First-principles data

Task: estimate the G₀W₀@r2SCAN result for ZrSnO3 (No. 14).
Answer: computed direct–fundamental quasiparticle gap difference (G₀W₀, electron–hole interaction neglected) 0.01 eV

Q: What does G₀W₀@r2SCAN give for LiBaAl3N4 (No. 84)?
A: The computed direct–fundamental quasiparticle gap difference (G₀W₀, electron–hole interaction neglected) is 0.15 eV.